α-AlF3(01-12) at its fivefold site, reaction Al(CO)* + 3 F* → Al vacancy + AlF3(CO)(g) at a top Al atom (originally bonded to 5 F), 1.92 nm² cell by RPBE//r²SCAN+rVV10 (remark: not checked against measurements) → ΔE_des of the etch product 3.15 eV